{"compound": "bare Ge(100), with buckled dimers (p(2×2))", "system": "As atom (bonded to 3 H, and to Ge of the surface) of intact adsorbed AsH3, coverage 0.78 per nm²", "method": "PBEsol ΔSCF on r2SCAN+rVV10 geometries", "remark": "not checked against measurements; at best metastable, as a reacted form is lower", "As 3d5/2 BE shift from As with 3 bonded H neighbors in AsH3 vapor [eV]": -0.86}